PBEsol gives a neutral Zn-site vacancy (V(Zn)) in Cu₄ZnZr (F-43m) (24-atom simulation cell) a density of states within about 0.4 eV of the Fermi level of 0.480 states/eV per atom.
PBEsol predicts that substitutional Ni on the Ag site (Ni(Ag)) in Ag₃NaS₂ (Fd-3m) (1-in-12 replacement) has a net spin moment of the cell of 1 μB and a largest spin moment on one atom of 0.623 μB.
SevenNet-l3i5 (machine-learned potential) gives Ca2CuAl3 (P63/mmc) a bulk modulus of 58 GPa.
PET-OMat-S (machine-learned potential) gives Au3Zn2Cu6 (C2/m) a bulk modulus of 129 GPa.
r2SCAN+rVV10 gives a 2D form of FeO₆Pd₂ (P-31m) (thickness of 3 layers) (remark: doubtful) a magnetic moment of 0.44 μB/atom.
PBEsol predicts that the (11-20) surface of LaPdP (P63/mmc) (4.2 Å film) has an electron affinity of 3.27 eV.
r²SCAN gives a (010)-oriented Au₆RhZr₂ surface (C2/m) (3.8 Å thick layer) a work function of 4.72 eV.
HSE06 gives a (100)-oriented Ge₂La₂NSc₂ surface (I4/mmm) (10.9 Å thick layer) a theoretical band gap of 0.00 eV.